Computed values

vdW-DF-C09 run on Al₃AsNP (Imm2), neutral Al-on-P antisite defect, 30-site supercell finished: computed largest gap near EF = 0.438 eV, computed energy gap between occupied and unoccupied states = 0.029 eV
PBE+U run on SrPbBa2Ti4O12 (I4/mmm) (remark: doubtful) finished: CBM effective mass = 0.66 m_0